hydroxylated rutile SnO2(110), with 4.7 terminal OH and 4.7 bridging OH per nm², reaction O-SnCl3* + H2O → O-SnCl2(OH)* + HCl (co-reactant's ligand exchange; following O-H* + SnCl4 → O-SnCl3* + HCl; the grafted Sn is bonded to one O and one OH of the surface), 1.29 nm² cell by RPBE//r2SCAN+rVV10 (remark: r2SCAN+rVV10 missed its lab check on barriers; sensitive to the slab's thickness) -> surface reaction barrier from the adsorbed reactant, E_act 0.82 eV, ETS relative to separated reactants 0.76 eV, reverse activation energy from the adsorbed products 0.27 eV, overall energy barrier including desorption (largest rise from any state to a later one) 0.82 eV
GaN, (F_i + Cd_Ga) complex, charge -1, spin 1/2, about C1 symmetry, nucleus: Ga with 4 N at 1.96 to 2.02 Å and 1 F at 1.99 Å, 2.02 Å from the atom with the most spin by HSE06 -> CQ(⁶⁹Ga) 18.1 MHz, asymmetry parameter η 0.42, net spin within the atom's Voronoi cell -0.005 electrons, net s-electron spin within the atom's projector augmented-wave sphere -0.004 electrons, net p-electron spin within the atom's projector augmented-wave sphere -0.008 electrons, d contribution to the site's PAW-sphere spin magnetisation 0.003 electrons
pristine Ge(100) in the p(2×2) buckled-dimer reconstruction after an uptake of 12.5 F atoms nm⁻², recoil ejection of F from the surface, kick along the outward normal to the F atom, which has 1 F-Ge bond to the surface and is outermost, 1.28 nm² cell at 0 K by r2SCAN molecular dynamics (remark: not checked against measurements) -> estimated outward kinetic energy of the ejected F atom after a recoil of 5.395 eV 0.14 eV, estimated outward kinetic energy of the ejected F atom after a recoil of 7.175 eV 2.06 eV
Sb_Zn-doped Zn2SnO4 (P4122) at 12.5% site fraction, 3.1×10²¹ Sb/cm³, periodic array of neutral dopants, site beside 4 O, at the undoped r2SCAN lattice, site symmetry 2, no spin-orbit coupling by LAK on r2SCAN geometries (remark: not checked against measurements; its carriers are neither clearly free nor bound) -> calculated mean energy of the Sb s level in the gap above the valence band edge 1.18 eV, calculated lowest energy of the Sb-derived s level in the gap, relative to the valence band maximum 0.47 eV, calculated top of the in-gap Sb s band above the valence band maximum 1.60 eV, filled fraction of the Sb s in-gap level 100 %, share on Sb of the Sb s level in the gap 31 %
polar o-Hf0.5Zr0.5O2 with 3.12% of the cations replaced by Sr and 1.56% of the O sites left vacant as compensation, clamped to the polar phase's (001) plane at -3% biaxial strain, in its own lowest orientation, one quasi-random Zr16Hf15SrO63 cell by LDA (remark: not checked against measurements) -> total energy relative to the ferroelectric orthorhombic (Pca2_1) film -61.8 meV per formula unit
orthorhombic TiSi2 in #63, Os_Si, the lowest of the inequivalent sites, rich limits set by the pure elements or spontaneous vacancies, ignoring other compounds by optB86b-vdW on r2SCAN geometries (remark: not checked against measurements) -> dissolution energy of Os from bulk Os (Ti-rich) -0.23 eV, dissolution energy of Os from bulk Os (Si-rich) 0.62 eV
the gas-phase ligand exchange Sb(N(CH3)2)3 + Zn(C2H5)2 → Sb(N(CH3)2)2(C2H5) + Zn(N(CH3)2)(C2H5) by transition-state theory with Eckart tunneling on PBE0-D3(BJ)//ωB97X-D3(BJ) (remark: not checked against measurements) -> log10(k∞/cm³ molecule⁻¹ s⁻¹) at 100 °C -23.3, log10(k∞/cm³ molecule⁻¹ s⁻¹) at 200 °C -21.9, log10(k∞/cm³ molecule⁻¹ s⁻¹) at 300 °C -21.0, log10(k∞/cm³ molecule⁻¹ s⁻¹) at 400 °C -20.3
α-Al2O3 in R-3c, Ca on Al's site next to interstitial Cu, charge -1, spin 1/2, about C3 symmetry, nucleus: O with 3 Al at 1.79 to 1.88 Å and 1 Cu at 2.10 Å, 2.46 Å from the atom with the most spin, mean of 3 alike by PBEsol on HSE06 geometries (remark: this charge is never the stable one) -> isotropic hyperfine parameter a for ¹⁷O -151 MHz, ¹⁷O dipolar hyperfine coupling T (A∥ = a_iso + 2T) -12.2 MHz, net spin within the atom's Voronoi cell 0.091 electrons
amorphous InGaZnO_x (In/Ga/Zn molar ratio 2/3/1), In atom (bonded to 5 O; to 6 O without the defect; 2.83 Å from the defect) at an O vacancy with one H 3.4 Å away (charge -1; as H on metal; the missing O was bonded to 2 In, 1 Ga and 1 Zn; the metals nearest to the vacant site are In at 1.5 Å, In at 1.8 Å, In at 2.6 Å, In at 2.8 Å and Ga at 3.4 Å) by LAK on r2SCAN geometries (remark: such values missed their lab check, which had only other elements; a learned potential made the glass; metals trap two of the electrons, and in HSE06 such forms are almost never as stable as charge +1) -> indium-115 quadrupolar coupling C_Q -219 MHz
amorphous In-Ga-Zn oxide (In:Ga:Zn = 1:3:6), Ga atom (bonded to 4 O; 2.67 Å from the defect) at interstitial H (charge -1; as H on metal; nearest metals Zn at 1.6 Å, In at 2.2 Å, Zn at 2.6 Å, Ga at 2.7 Å and Ga at 3.1 Å) by r2SCAN (remark: such values missed their lab check; a learned potential made the glass; usually not the lowest form at this charge; includes a lasting rearrangement of the glass) -> nuclear quadrupole coupling constant C_Q of ⁷¹Ga -13.5 MHz, electric field gradient asymmetry parameter 0.32
WO(CH3)3Cl + Al(CH3)3 → WO(CH3)4 + Al(CH3)2Cl (gas-phase ligand exchange) by r2SCAN-D4//ωB97X-D3(BJ) (remark: not checked against measurements) -> ΔH of reaction at 298 K -1.4 kJ mol⁻¹
monoclinic ZnGaInO4 in #10, (F_i + Li_Zn) complex, Ga and Zn ordered in rows, charge +1, spin 3/2, about C1 symmetry, nucleus: Li with 1 F at 1.87 Å and 3 O at 1.94 to 2.22 Å, part of the defect, 2.41 Å from the atom with the most spin by HSE06 -> ⁷Li Fermi contact coupling A_iso -0.29 MHz, lithium-7 axial hyperfine parameter (A∥ − a_iso)/2 0.68 MHz, ⁷Li quadrupole coupling constant (QCC) -0.25 MHz, asymmetry parameter η 0.35, net spin within the atom's Voronoi cell 0.003 electrons
orthorhombic Si2ON2 in #36, Bi_Si by DD-RSH-CAM (remark: spin-orbit coupling matters here, and is left out; the host's gap may be too wide; this method missed its lab check) -> transition level (-3/-4) above Ev 6.93 eV, transition level (-3/-4) below Ec 1.20 eV
Ni in the Σ = 5 (310) symmetric tilt boundary of fcc Al, tilt axis [001], interstitial, 3.96 solute atoms per nm² by LAK + Landauer transport (remark: the same calculation in r2SCAN missed its lab check on pure metals' clean boundaries; may not be converged) -> segregation-induced change in GB specific resistance 0.097 fΩ m², RA 0.448 fΩ m², mean electron reflectivity 38.7 %, G/A (Landauer) 0.8646 ×10¹⁵ S/m²
AlN, (Mg_Al + Mg_Al) complex, charge -1, spin 1/2, about Cs symmetry, nucleus: Al with 4 N at 1.85 to 1.90 Å, 2.95 Å from the atom with the most spin by DD-PBE0 on HSE06 geometries (remark: the isotropic part lacks core polarization) -> ²⁷Al isotropic hyperfine coupling constant 3.36 MHz, ²⁷Al anisotropic hyperfine constant b (A∥ = a + 2b) 0.38 MHz
tetragonal Al3Ru2 in #139, Au diffusion by exchange with a vacancy, on Ru's site, paired with a vacancy of Ru by optB86b-vdW on r2SCAN geometries (remark: the same calculation in r2SCAN missed its lab check; an upper bound) -> activation energy of diffusion at a fixed vacancy concentration 3.02 eV
initially bare monoclinic HfO2(-111), then modified (O replaced by 2 Br: 5.3 per nm²), recoil ejection of HfBr2 from the surface, kick along the outward normal to the group HfBr2 as a whole, which has 3 Hf-Br and 1 Hf-O bonds to the surface and whose Hf lies 2.07 Å below the highest atom, 1.31 nm² cell at 0 K, one trajectory after a recoil of 12.2 eV, the departing fragment being the kicked atoms with any ligands that hung on them, less any that have broken away by r2SCAN molecular dynamics (remark: may be off, as the trajectory didn't conserve energy well) -> retarding force on the leaving fragment at 220.09 fs -2.20 eV/Å, retarding force on the leaving fragment at 272.49 fs 1.94 eV/Å, retarding force on the leaving fragment at 326.73 fs -1.12 eV/Å
aqueous cleavage of the Ge-Si bond of GeH-Si at a corner of a ten-atom cage cut from silicon and capped with H, as on a (111) face, with Si elsewhere (a cluster model of SiGe) by OH⁻, 3 further explicit waters, etchant at 1 mol/L, direct path with no adduct by LC-ωPBE-D3(BJ)/SMD//B3LYP-D4 (remark: this method missed its lab check; the change with temperature is unreliable; ωB97M-V's barriers for Ge and SiGe are far above those from measured etch rates) -> lg(k/s⁻¹) per bond from Eyring theory at 80 °C and c(etchant) = 1 mol/L -10.0
gaseous Ru(allyl)Cl(CO)2, name: (allyl)dicarbonylchlororuthenium by G0W0@ωB97X-D3(BJ)//ωB97X-D3(BJ) (remark: not checked against measurements) -> IE of occupied level 1, numbered from the top with degenerate levels merged 9.1 eV, IE of occupied level 2, numbered from the top with degenerate levels merged 9.6 eV, IE of occupied level 3, numbered from the top with degenerate levels merged 10.2 eV, IE of occupied level 4, numbered from the top with degenerate levels merged 10.8 eV, IE of occupied level 5, numbered from the top with degenerate levels merged 11.0 eV, IE of occupied level 6, numbered from the top with degenerate levels merged 11.5 eV
Rh(111) (clean), band of the in-plane vibration of H bonded to three Rh (8 modes per cell) at the reacting site after the step SiH3* → SiH2* + H* (earlier: SiH4 dissociates at its bond to H), 1.0 nm² cell by rev-vdW-DF2 (remark: not checked against measurements; two H had left the Si atom beforehand, which the equation doesn't show; the product may have lower forms) -> surface-normal component of the infrared intensity per cell 0.5 km/mol
Si, (Se_Si + Au_Si) complex, charge +1, spin 1, about C3v symmetry, nucleus: Si with 4 Si at 2.34 to 2.36 Å, 3.86 Å from the atom with the most spin, mean of 6 alike by HSE06 (remark: the ground state is unsure; the isotropic part lacks core polarization) -> isotropic part of the ²⁹Si hyperfine tensor -7.35 MHz, anisotropic part b of the silicon-29 hyperfine interaction (where A∥ = a + 2b) -2.16 MHz
aqueous [Co(C5H7O2)2(H2O)2] complex, octahedral, quartet, ligand bound by 4 carbonyl O; ligand, in any protonation state: acetylacetonate by ωB97M-V/SMD//B3LYP-D4 with no outer waters -> lowest Wiberg bond order from Co to the ligand's carbonyl O 0.19, highest Wiberg bond order from Co to the ligand's carbonyl O 0.20, lowest Co–O(H2O) WBI 0.12, highest WBI among the Co–H2O bonds 0.13
cleavage of the Al–P bond by HBr in water for the Al(OH)2(H2O)-PH2 cluster model of AlP, 3 further explicit waters, etchant at 1 mol/L, its parts already together, a path on which the metal first binds the new group by ωB97M-V/SMD//B3LYP-D4 (remark: this method missed its lab check; the metal has fewer neighbors than in many solids, so may react far more easily than its film; the metal may hold too few waters; ωB97M-V's barriers on metals are below measured ones) -> ΔG‡ component at 25 °C from the electronic energy in vacuum 27.8 kJ mol⁻¹, solvation part of ΔG_act (continuum model, T = 25 °C) 4.6 kJ mol⁻¹, zero-point correction to the Gibbs free energy barrier at 25 °C 3.5 kJ mol⁻¹, thermal enthalpy component of the free energy barrier at 25 °C -3.9 kJ mol⁻¹, entropic contribution (−TΔS‡) to the Gibbs free energy of activation at 25 °C 8.7 kJ mol⁻¹
monoclinic ZrO2, space group P21/c, doped with calcium (6.25% of cation sites) and containing 3.12% compensating oxygen vacancies, clamped to the polar phase's (001) plane at +2% biaxial strain, in its own lowest orientation, one quasi-random Zr30Ca2O62 cell by r2SCAN+rVV10 (remark: not checked against measurements) -> ⟨ε^S⟩, static relative permittivity 19.2, low-frequency clamped dielectric constant normal to the film, long and twofold axes in-plane 21.2, tr(ε∞)/3 4.74, lowest eigenvalue of the clamped static dielectric tensor 16.4, intermediate principal value of the clamped static dielectric tensor 20.0, largest principal static dielectric constant at fixed strain 21.2